DFT results

| crystal | space group | case | functional | remark | result |
|---|---|---|---|---|---|
| sphalerite-structure AlN:Sc (33.3 at.% of cations) | - | cell and ions relaxed to zero stress, single Al₃₂Sc₁₆N₄₈ SQS cell | HSE06 on r2SCAN+rVV10 geometries | not checked against measurements | valence-band-edge shift from the wurtzite phase, referenced to the anions -0.15 eV; ΔE_c relative to wurtzite (anion-aligned) -0.64 eV |
| gold | Fm-3m | shear displacement of 1/6[11-2] across the (111) slip plane, generalized planar fault energy path for twinning, starting from an existing ISF, slip on the adjacent plane | LDA on r2SCAN geometries | not checked against measurements | unstable SFE with respect to the perfect crystal, out-of-plane relaxation only 107 mJ/m²; total fault energy after complete slip with respect to the perfect lattice (normal relaxation only) 33.6 mJ/m² |
| AlMe3 adsorbed on α-cristobalite SiO2(101) with 4.9 OCH3 per nm² | - | molecular adsorption, coverage 0.61 nm⁻² | RPBE-D3//r2SCAN+rVV10 | not checked against measurements; counts from the monomer, though the vapour can be largely dimers; at best metastable, as a reacted form is lower in r2SCAN+rVV10 | adsorption energy, negative when adsorption is favourable -0.78 eV |
| the reaction MoO2Cl2* → MoOCl2* + O* on Si-terminated tetragonal MoSi2(112) precovered with 7.3 O per nm² | - | 1.24 nm² cell | harmonic transition-state theory on RPBE//rev-vdW-DF2 | the surface itself rearranges; an adsorbed state may be short-lived; it may split as it lands; the layer has a lower arrangement that the search missed; may include a further rebuilding of the surface; only an estimate, as no saddle converged; may be too fast, as any rise to the separated fragments isn't counted | log10 of the rate constant of the forward reaction in s⁻¹ at 200 °C 9.9; log10 of the rate constant of the forward reaction in s⁻¹ at 300 °C 10.4; log10 of the rate constant of the forward reaction in s⁻¹ at 400 °C 10.7 |
| oxygen atom bound to the bare titanium(0001) surface | - | θ = 0.84 nm⁻² | r2SCAN+rVV10 | the slab's magnetism is unchecked; the slab's magnetism is probably much exaggerated | shortest O-Ti bond length between adsorbate and surface 1.92 Å |
| CF2CO adsorbed on Ir(211) | - | - | detailed balance with unit sticking on optB88-vdW//rev-vdW-DF2 | the same calculation in rev-vdW-DF2 missed its lab check on binding energies | base-10 logarithm of the desorption rate constant in s⁻¹ at 200 °C -15.3; base-10 logarithm of the desorption rate constant in s⁻¹ at 300 °C -9.3; base-10 logarithm of the desorption rate constant in s⁻¹ at 400 °C -5.1 |
| O-precovered Ru(0001) (0.25 ML, hcp hollows, 2×2 overlayer) | - | reaction Pt(MeCp)Me3 → C9H15Pt* + H* (dissociative adsorption), 1.01 nm² surface cell | r2SCAN+rVV10 | - | R(H-C) in the transition-state geometry, bond broken 1.65 Å; lower bound on the imaginary mode frequency at the first-order saddle point 828 1/cm |
| amorphous Ga-Zn oxide (Ga:Zn = 2:1) | - | Zn atom (bonded to 4 O; 3.34 Å from the defect) at an O vacancy holding one H (charge +1; as H on metal; the missing O was bonded to 3 Ga; nearest metals Ga at 1.9 Å, Ga at 2.4 Å, Ga at 2.6 Å, Ga at 3.0 Å and Zn at 3.3 Å) | DFT (r2SCAN) | not checked against measurements; a learned potential made the glass; includes a lasting rearrangement of the glass; without the cell's charged background, about 0.2 eV higher per unit of positive charge; with the core hole its sign may differ | initial-state chemical shift of the Zn 1s binding energy from its mean in the defect-free film 0.13 eV; initial-state Zn 1s core-level binding energy shift relative to the same atom in the defect-free structure -0.34 eV |
| 2H-tungsten disulfide | - | hydrogen in an interstitial position (Hᵢ), chemical potentials referenced to the elemental phases | r2SCAN+rVV10 with HSE06 band edges | not checked against measurements | formation energy with the Fermi level at midgap 1.65 eV; thermodynamically stable charge state at E_F = E_VBM + E_g/2 1 e |
| a-Si₃N₄ with 4.3 NH₂/nm² and 4.3 NH/nm² | - | reaction [C5H7O2]* + Hf(MeCp)2Me(OMe) → Me* + [C5H7O2]Hf(MeCp)2(OMe) (Hf(MeCp)2Me(OMe) = methoxo(methyl)bis(methylcyclopentadienyl)hafnium) at a full inhibitor layer of acetylacetone (enol) (bound by Hacac + NH2* → C5H7O2* + NH3; 3.4 per nm²), surface cell area 1.16 nm², p = 10 Pa | transition-state theory on rev-vdW-DF2//r2SCAN+rVV10 | not checked against measurements; from a constrained structure, not a true saddle; its edge-sharing tetrahedra may be unusually reactive; one patch of a glass that a learned potential made; the final products' energy is unknown; the slab has a lower form; with estimated vibrations | common logarithm of the net per-site reaction rate in s⁻¹ at 150 °C, competition from other reactions ignored -68.0; common logarithm of the net per-site reaction rate in s⁻¹ at 250 °C, competition from other reactions ignored -56.0; common logarithm of the net per-site reaction rate in s⁻¹ at 350 °C, competition from other reactions ignored -47.8 |
| hydroxylated m-ZrO₂(-111) with 4.5 bridging OH/nm² | - | reaction O-H* + Ru(EtCp)2 → O-Ru(EtCp)* + EtCpH (Ru(EtCp)2 = bis(ethylcyclopentadienyl)ruthenium) at a full inhibitor layer of acetic acid (bound by AcOH + OH* → C2H3O2* + H2O; 4.5 per nm²), less one molecule per cell,, 1.33 nm² supercell | r2SCAN+rVV10 | - | partial charge of the reacting O atom at the transition state from Bader analysis -1.25 e; partial charge of the reacting H atom at the transition state from Bader analysis 0.39 e; partial charge of the reacting Ru atom at the transition state from Bader analysis 0.82 e; partial charge of the reacting C atom at the transition state from Bader analysis -0.23 e |
| SiF₄ on the bare tungsten (110) surface | - | molecular adsorption, coverage 0.88 nm⁻² | rev-vdW-DF2 | partly dissociated, with a bond stretched by over 18%; at best metastable, as a reacted form is lower in r2SCAN+rVV10 | shortest Si-W bond length between adsorbate and surface 2.56 Å |
| perovskite compound SrSnO₃ | - | biaxially strained (110) film, ε = -2%, Pnma structure, a_pc ≤ b_pc, single domain, clamped (constant strain), T = 0 K | DFT (LDA) | not checked against measurements | average static permittivity ⟨ε_s⟩ 14.3; total (electronic + ionic) out-of-plane dielectric constant 15.4; zero-frequency relative permittivity along a 14.5; total (electronic + ionic) dielectric constant along b 14.5; static relative permittivity along the c axis 13.9 |
| perovskite compound CaZrO₃ | - | (111) epilayer, in-plane strain 0%, space group P21/c, pseudocubic a ≤ b ≤ c, monodomain, strain clamped, T = 0 K | r2SCAN+rVV10 with PBEsol's Born charges and ε∞ | not checked against measurements | relative permittivity normal to the film between −1 and +1 MV/cm 39.1; through-thickness polarization induced by a 1 MV/cm field 3.37 μC/cm²; stored energy density at an out-of-plane field of 1 MV/cm 1.70 J/cm³ |
| NaCu4S4 | P-3m1 | r2SCAN structure | PBEsol + Boltzmann transport with a constant mean free path | the same calculation in r2SCAN missed its lab check; so anisotropic that a polycrystal's value can lie far from the mean; numerically unsure, as it hardly conducts in one direction | n_H(295 K) from the magnitude of the mean Hall coefficient 0.784 ×10²² cm⁻³ |
| TaC | Fm-3m | Co migration by the vacancy mechanism, on C's site, paired with a vacancy of C | optB86b-vdW on r2SCAN geometries | the same calculation in r2SCAN missed its lab check | diffusion activation energy at constant vacancy concentration 2.50 eV |